DFT results

crystal & system & functional & remark & result \\
\hline
solid In(C13H30N3S)(Me)2 (C13H30N3S has SMILES CC(C)(C)N=S(C)(=NC(C)(C)C)[N-]C(C)(C)C) & molecular crystal, space group P21/c, 8 formula units per primitive cell, hypothetical packing copied from the Al analogue, an ordered model of a disordered crystal & rev-vdW-DF2 & the real compound may be bridged, and far less volatile & mean In–N bond distance 2.235 Å; mean In–C bond distance 2.174 Å; nearest N–H distance between neighboring molecules 2.37 Å; shortest intermolecular hydrogen–hydrogen contact distance 2.03 Å; nearest C–H distance between neighboring molecules 2.79 Å \\
solid In2(C8H15N2)2(Me)4 (C8H15N2 has SMILES CC(C)(C)N=C1CCC[N-]1) & molecular crystal, space group P21/c, 4 formula units per primitive cell, hypothetical packing copied from the Al analogue & rev-vdW-DF2 & the real compound may be bridged, and far less volatile & mean In–N bond distance 2.229 Å; mean In–C bond distance 2.190 Å; nearest C–H distance between neighboring molecules 2.68 Å; shortest intermolecular hydrogen–hydrogen contact distance 2.17 Å; nearest N–H distance between neighboring molecules 2.82 Å \\